Calculated properties

compound & symmetry & functional & bulk modulus B0 [GPa] & measured \\
\hline
scandium zirconium iron telluride Sc3Zr3FeTe2 & Amm2 & MACE-MPA-0 (machine-learned potential) & 75 & - \\
ZnTiO3 & Pna21 & GGA-PBE & 60 & - \\
CoCu & Pmmn & PET-OMat-S (machine-learned potential) & 166 & - \\
indium gallium aluminum arsenide InGaAlAs3 & P3m1 & GGA-PBE & 56 & - \\
In5PAs3Sb & R3m & PET-MAD-S 1.6 (machine-learned potential) & 54 & - \\
Al4PAs3 & Pm & r²SCAN & 79 & - \\
Fe2GeSi & P21 & SevenNet-0 (machine-learned potential) & 138 & - \\
In3Al2P5 & Imm2 & GFN1-xTB (tight binding) & 69 & - \\
lithium tantalum niobium oxide Li2TaNbO6 & R-3 & SevenNet-0 (machine-learned potential) & 126 & - \\
GaAs (gallium monoarsenide) & - & GFN1-xTB (tight binding) & 57 & bulk modulus = 74.8 GPa (single crystal, 300 K, from single-crystal elastic constants) \\
Sc2TiSiO7 & Cm & MACE-MPA-0 (machine-learned potential) & 137 & - \\
ZnSiCS & R3m & PET-OMat-S (machine-learned potential) & 125 & - \\